| Compound | System | Functional | Remark | Ground-state partial charge on N from Bader analysis [e] | Bader charge on N in the core-hole state, including the charge of the hole [e] |
|---|---|---|---|---|---|
| β-Si$_{3}$N$_{4}$(0001) (6.0 NH$_{2}$/nm², 6.0 NH/nm²) | surface N atom (bonded to H and Si, and to Ti of the adsorbate; donating an H bond to N; 0.1 Å above the adsorbate-free surface's top heavy atom) beside the adsorbed product of the step N-H* + Ti(OiPr)4 → N-Ti(OiPr)3* + iPrOH, 0.67 nm⁻² coverage | r2SCAN on r2SCAN+rVV10 geometries | the product may have lower forms | -1.73 | -1.45 |